Simulation summary

[PBE0-D3(BJ)/SMD//B3LYP-D4] SiON wet-etch step in which H3PO4 and H3O⁺ jointly cleave the Si-O bond of the model cluster Si(NH2)2(OH)-OSiH3 in water, with 3 extra water molecules treated explicitly, 1 mol L⁻¹ preassembled etchant, via an associative pathway (remark: this method missed its lab check): Gibbs energy of the eighth transition state relative to the separated reactants (Si-O breaks, 25 °C) = -33.4 kJ/mol, Gibbs free energy of the product complex relative to the separated reactants at 25 °C = -77.6 kJ/mol